Calculated properties

B2GP-PLYP-D3(BJ)//ωB97X-D3(BJ) predicts that electron-impact dissociative attachment of IrOBr2 gas forming IrOBr and Br⁻ (remark: not checked against measurements) has a minimum energy thermochemically required for the reaction at 0 K of -0.64 eV.

DFT-HSE06 predicts that the complex formed by Ge replacing Si and a vacancy on the C sublattice in 4H-SiC (4H polytype, charge -1, spin 1/2, on the hexagonal site of C and the hexagonal site of Si, about C1 symmetry, nucleus: C with 4 Si at 1.87 to 1.91 Å, 4.74 Å from the atom with the most spin) has a smallest-magnitude principal value of the ¹³C hyperfine tensor of 19.3 MHz, a ¹³C hyperfine principal value A_2 (intermediate in magnitude) of 19.4 MHz, an A(¹³C) principal value (largest in magnitude) of 31.2 MHz and a core spin-polarisation contribution to the ¹³C Fermi contact term of -3.97 MHz.

optB88-vdW//rev-vdW-DF2 predicts that an adsorbed layer of bromine atoms on the Si termination of TiSi(210) (lattice constants a > c > b) (slab area 0.97 × 10⁻¹⁴ cm² per cell) (remark: not checked against measurements) has a mean reaction energy per adsorbate for forming the adlayer from Br2(g), at 1.0 nm⁻² of -2.06 eV, a mean reaction energy per adsorbate for forming the adlayer from Br2(g), at 2.1 nm⁻² of -2.06 eV, a mean reaction energy per adsorbate for forming the adlayer from Br2(g), at 4.1 nm⁻² of -2.03 eV, a mean reaction energy per adsorbate for forming the adlayer from Br2(g), at 6.2 nm⁻² of -1.90 eV, a mean reaction energy per adsorbate for forming the adlayer from Br2(g), at 7.2 nm⁻² of -1.84 eV and a mean reaction energy per adsorbate for forming the adlayer from Br2(g), at 8.2 nm⁻² of -1.69 eV.

r2SCAN+rVV10 gives Al-doped m-HfO2 (P21/c, 12.5% cation substitution, charge-compensating vacancies at 3.12% of O sites, dopants sequentially filling neighboring cation planes normal to the polar-phase b axis) (relaxed lattice, Hf28Al4O62 simulation cell) an ECN of Al of 4.5, a mean bond length at Al sites of 1.847 Å, an ECN of Hf of 6.5, a mean bond length at Hf sites of 2.114 Å, an ECN of O of 3.2 and a mean bond length at O sites of 2.075 Å.

B2GP-PLYP-D3(BJ)//ωB97X-D3(BJ) gives the gas-phase dissociative ionization e⁻ + GaMe(NEt2) → GaMe + NEt2⁺ (rearranged) + 2 e⁻ (remark: not checked against measurements) a minimum energy thermochemically required for the reaction at 0 K of 6.68 eV.

DFT-r2SCAN gives O-vacancy defect in a-In-Ga-Zn-O of metal composition In:Ga:Zn = 2:1:3 (atomic) (model 3 (162 atoms/cell), Fermi level at E_C, reservoir ½O2) (remark: a learned potential made the glass; not checked against measurements; corrected for the glass's own relaxation) a formation energy at the most stable site in charge state +2 of 1.44 eV.

B2GP-PLYP-D3(BJ)//ωB97X-D3(BJ) gives gaseous IrF6 (name: iridium hexafluoride) (remark: the doublet is spin-contaminated, so the true gap may differ much) an E_el(doublet) − E_el(quartet) of 0.51 eV.

RPBE//rev-vdW-DF2 gives Ru(CO)4 adsorbed on Ru(0001) already carrying 9.8 H adatoms per square nanometre (slab area 1.02 × 10⁻¹⁴ cm² per cell) (remark: the same calculation in rev-vdW-DF2 missed its lab check on clean surfaces; it may split as it lands; an adsorbed state may be short-lived) a weakening of adsorption relative to the clean surface (positive if weaker) of 0.42 eV.

r2SCAN+rVV10 predicts that Pca2₁ ZrO2 with 6.25% Si on the cation sites (fully relaxed (zero stress), one Zr30Si2O64 SQS realization, single ferroelectric domain, Voigt axes 1 ∥ long lattice vector and 3 ∥ P counted from fluorite) has a clamped-ion e33 of 0.53 C m⁻², an ion-relaxation contribution to e33 of -2.16 C m⁻² and a C33 (clamped-ion) of 444 GPa.

r2SCAN on HSE06 geometries gives a substitutional Nb atom in diamond cubic Si (charge 0, spin 1/2, about D2d symmetry, nucleus: Nb with 4 Si at 2.51 to 2.52 Å, part of the defect and with the most spin) a spin-up minus spin-down electron count in the atom's Voronoi cell of 0.757 electrons.

r2SCAN-D4//ωB97X-D3(BJ) predicts that the gas-phase reaction e + OCH2CF3 → CF3CH2 + O⁺ + 2e (parent molecule: 2,2,2-trifluoroethoxyl radical) (remark: not checked against measurements) has a minimum energy thermochemically required for the reaction at 0 K of 17.59 eV.

HSE06-D3(BJ)//r2SCAN+rVV10 predicts that the etch step (*Ge)(*GeH)(*Si)Si(OH) + H2O(g) → (*GeH)(*Si)Si(OH)2 + *GeH (H2O breaking the Si-Ge back bond) on Si0.5Ge0.5(100) with coadsorbed OH (on every dimer Si) and H (on every dimer Ge) in an alternating-side pattern along the row (reactant geometry at Si: r(Si–O) = 1.66, r(Si–Si) = 2.36, r(Si–Ge) = 2.39 and 2.47 Å, scissile bond 2.39 Å, A_cell = 1.22 nm²) (remark: r2SCAN+rVV10 missed its lab check on barriers; one random arrangement of the alloy) has an activation energy E_a with respect to the adsorbed reactant state of 1.61 eV, an E(TS) − E(separated reactants) of 0.96 eV and a backward barrier of 1.10 eV.

optB88-vdW//rev-vdW-DF2 predicts that CH3NH2 on Si-terminated CoSi2(111) (remark: the same calculation in rev-vdW-DF2 missed its lab check) has a binding energy to the surface (negative if bound) of -1.15 eV and a ΔE_f (vs. CH4(g), NH3(g), H2(g)) of -0.12 eV.

r2SCAN+rVV10//rev-vdW-DF2 predicts that the Mo2N(001) slab (β phase, Mo/N termination) with Mo(NH)I adsorbed (remark: the same calculation in rev-vdW-DF2 missed its lab check; the program warned about an electronic state) has a ΔE_f [Mo(s), HI(g), NH3(g), H2(g) reference] of -1.99 eV.

DFT-r2SCAN gives wurtzite AlN with Cr on 8.33% of the cation sites (stress-free, one quasi-random Al44Cr4N48 cell) (remark: not checked against measurements) a unit-cell edge length a of 3.129 Å and a cell parameter c of 4.960 Å.

PBEsol + Boltzmann transport with a constant mean free path predicts that YZnAl in P6_3/mmc (r²SCAN geometry) (remark: not checked against measurements) has a Δρ_⊥/ρ_0 (orbital, averaged over three axes, Bλ = 100 T·nm) of 2.9 %, a Δρ_⊥/ρ_0 (orbital, averaged over three axes, Bλ = 1000 T·nm) of 62 %, a longitudinal orbital magnetoresistance Δρ/ρ at Bℓ = 100 T nm, averaged over three axes of 1.4 % and a longitudinal orbital magnetoresistance Δρ/ρ at Bℓ = 1000 T nm, averaged over three axes of 25 %.

ωB97M-V//ωB97X-D3(BJ) gives the gas-phase dissociation InMe2(vinyl)⁻ → InMe2 + C2H3⁻ (remark: not checked against measurements) an energy change on dissociation at 0 K of 2.71 eV.

rev-vdW-DF2 gives the band of the scissor of SiH2 bonded to Ge and Si (mixed with the antisymmetric deformation of SiH3 bonded to Si; one mode per cell) at the reacting site after the step Si2H6(g) → Si2H5* + H* (at neighbouring atoms of two dimers in one row (bare Ge and bare Ge)) on adsorbate-free Ge(001)-(2x1) (computational cell 2.6 nm² in area) (remark: the product may have lower forms) a harmonic wavenumber of 877 cm-1.

PBE0-D3(BJ)/SMD//B3LYP-D4 gives water-induced Si–H bond rupture in SiH(GeH3)F–H, a cluster model for SiGe, in aqueous solution (associative pathway in pure water, 3 extra explicit H2O) (remark: this method missed its lab check) a Δ‡G at 25 °C (greatest increase from the reactants or any preceding local minimum) of 64.2 kJ mol⁻¹ and a log10 of the Eyring rate constant per bond (s⁻¹) in pure water at 25 °C of 1.5.

scalar-relativistic CCSD(T) gives a two-atom system of uncharged Cu and Se in free space (CM-frame energies, classical scattering off the repulsive wall of the lowest electronic state found) (remark: not checked against measurements) a cross section for momentum transfer at an energy of 100 eV of 3.59 Å².

LAK on r2SCAN geometries gives an O atom (neighbours In at 2.08 Å (which has 4 O), In at 2.12 Å (6 O), Zn at 2.24 Å (5 O), In at 2.25 Å (6 O); 2.97 Å from the defect) at an O vacancy (charge +1; the missing O was bonded to 3 In; nearest metals In at 1.8 Å, In at 2.0 Å, In at 2.2 Å, In at 3.6 Å and In at 3.6 Å) in non-crystalline In-Zn oxide of metal composition In:Zn = 5:1 (remark: not checked against measurements; a learned potential made the glass; this form is never the stable one in HSE06) a ¹⁷O isotropic hfcc of -25.3 MHz, a smallest-magnitude ¹⁷O A-tensor principal component of -14.4 MHz, an intermediate-magnitude principal value of the ¹⁷O hyperfine tensor of -14.7 MHz and a largest-magnitude principal value of the ¹⁷O hyperfine tensor of -46.7 MHz.

ωB97M-V//ωB97X-D3(BJ) gives gaseous GaMe2(StBu) (name: (tert-butanethiolato)dimethylgallium) a change in cation energy upon geometry optimization from the neutral structure of -0.52 eV.

r2SCAN with half a core hole predicts that an O atom (neighbours Ga at 1.82 Å (which has 4 O), Ga at 1.90 Å (4 O), In at 2.25 Å (5 O), In at 2.56 Å (7 O); 2.57 Å from the defect) at an O vacancy (charge +2; the missing O was bonded to 2 In and 1 Ga; nearest metals Ga at 2.5 Å, In at 2.5 Å, In at 2.6 Å, Ga at 2.7 Å and In at 3.4 Å) in non-crystalline In-Ga oxide of metal composition In:Ga = 1:1 (broadened by 1 eV, energy scale aligned to the experimental peak of ZnO) (remark: not checked against measurements; a learned potential made the glass) has a X-ray absorption cross-section σ at O K-edge peak 1 of 4 of 1.06 Mb, an O K-edge XAS peak cross-section (peak 2 of 4) of 1.07 Mb, an O K-edge XAS peak height (absolute cross section, 3rd of 4 peaks) of 0.79 Mb and an O K-edge XAS peak cross-section (peak 4 of 4) of 0.41 Mb.

transition-state theory on rev-vdW-DF2//r2SCAN+rVV10 predicts that bis(cyclopentadienyl)dimethylhafnium adsorbed on a full inhibitor layer of bis(dimethylamino)dimethylsilane (bound by SiMe2(NMe2)2 + H* → SiC4H12N* + C2H7N; 2.1 per nm²) on amorphous SiO2 surface bearing 4.1 OH groups per nm² (1.45 nm² supercell, gas pressure 10 Pa) (remark: not checked against measurements; one patch of a glass that a learned potential made; the slab has a lower form; with estimated vibrations) has a common logarithm of the fraction of sites occupied by the intact molecule at equilibrium at 250 °C, disregarding reactions of -7.2.

HSE06 on r2SCAN geometries predicts that an O atom (bonded to 1 In and 3 Zn; to 1 In and 2 Zn without the defect; 2.41 Å from the defect) at interstitial H (charge -1; as H on metal; nearest metals In at 1.8 Å, In at 2.0 Å, In at 2.9 Å, Zn at 3.0 Å and Zn at 3.0 Å) in amorphous In-Ga-Zn oxide (In:Ga:Zn = 1:1:2) (remark: such values missed their lab check; a learned potential made the glass; usually not the lowest form at this charge; includes a lasting rearrangement of the glass; the sign means little, as η is near 1) has a ¹⁷O quadrupole coupling constant (C_Q) of 3.08 MHz.

DFT-r2SCAN predicts that Se replacing O in sapphire (Al2O3) (net spin 1 μB at charge +3 and 0 μB at charge +2, in a metastable form at charge +3 and +2) (remark: one charge is never the lowest (negative U)) has a configuration coordinate displacement ΔQ for the +3/+2 transition of 8.56 amu^½ Å and a largest shift in atomic position between the relaxed +3 and +2 charge states of 0.96 Å.

r2SCAN+rVV10 gives an isolated slab with 6 metal-atom layers built from bulk ferroelectric Pca21 ZrO2 in the (001) orientation (biaxially strained by -1.5%, positive and negative faces capped with OH⁻ and H⁺ respectively, 1 of each per 26 Å² cell, polar axis [001]) (remark: not checked against measurements; sensitive to the arrangement of H) a vacuum level (VL) offset of the +P face with respect to the −P face of -0.48 eV.

rev-vdW-DF2//r2SCAN+rVV10 gives the reaction Cu(TMEDA)* + 2 Cl* → Cu vacancy + CuCl2(TMEDA)(g) (TMEDA = tetramethylethylenediamine) at a top Cu atom (originally bonded to 4 Cl) on (001) CuCl2 (periodic surface cell, 1.67 nm² in area) (remark: not checked against measurements; a lower magnetic state may exist; a state may be metastable; its electronic state is in doubt) an energy to desorb the etch product of 2.36 eV.

DFT-r2SCAN gives the complex formed by Mg replacing Zn and a H interstitial defect in zincite (ZnO) (charge +1, Cs symmetry, local vibrational mode: the 7th highest of 7 found about its light atoms, in a phonon gap) a polar angle θ of the displacement relative to c (defect Mg) of 44 degrees.

ωB97X-D3(BJ) predicts that the reactant complex of the gas-phase oxidative addition Ru(chd)(CO)2 + H2O → RuH(chd)(OH)(CO)2 (singlet; chd: 1,3-cyclohexadiene) has a length of the O–H bond that is cleaved in the reaction of 0.97 Å, a MBO of the O–H bond that breaks in the reaction of 0.97, a Ru–O distance (bond formed in the reaction) of 2.33 Å, a ruthenium-oxygen bond order from Mayer analysis for the bond that the reaction forms of 0.25, a Ru–H distance (bond formed in the reaction) of 2.73 Å and a ruthenium-hydrogen bond order from Mayer analysis for the bond that the reaction forms of 0.00.

DFT-r2SCAN predicts that Mg3Au in P63cm (r2SCAN structure) has a Fermi velocity averaged over the Fermi surface of 9.62 ×10⁵ m/s.

HSE06 (relaxed in HSE06) + transition-state theory with r2SCAN prefactors predicts that interstitial H in amorphous Ga-Zn-O with an Ga/Zn atomic ratio of 2/1 (N = 168 atoms, sample 4) (remark: a learned potential made the glass; the activation energy is too high, to judge by measurements) has a common logarithm of the defect's effective diffusion coefficient in cm² s⁻¹, 100 °C, E_F = E_C, trapping at charge -1 included of -19.6, a common logarithm of the defect's effective diffusion coefficient in cm² s⁻¹, 200 °C, E_F = E_C, trapping at charge -1 included of -15.5, a common logarithm of the defect's effective diffusion coefficient in cm² s⁻¹, 300 °C, E_F = E_C, trapping at charge -1 included of -12.9 and a common logarithm of the defect's effective diffusion coefficient in cm² s⁻¹, 400 °C, E_F = E_C, trapping at charge -1 included of -11.1.